Calculated properties

With PBE, we obtain for ordered Si0.5Sn0.5 [I-4m2, No. 119] an enthalpy of formation of 0.36 eV atom⁻¹.